Calculated properties

PET-MAD-S 1.6 (machine-learned potential) run on InGaSe3, isolated sheet, uniaxial ΔL/L0 = -1% along the in-plane direction orthogonal to a shortest lattice vector finished: E_strain = 0.568 meV atom⁻¹, uniaxial stress (tension positive) = -0.714 N/m